1. AgCsTe (P6̄m2, #187): r²SCAN volume 38 Å³/atom
2. BiSc₂LiO₆ (R3, #146), at p = 8 GPa: r2SCAN+rVV10 volume 11 Å³/atom
3. NiK₂Sr₂O₂S₂ (I4/mmm, #139): r²SCAN volume 20 Å³/atom
4. MgZn4S3Te2 (Imm2), +2% uniaxial strain along [100]: PBEsol volume 23 Å³/atom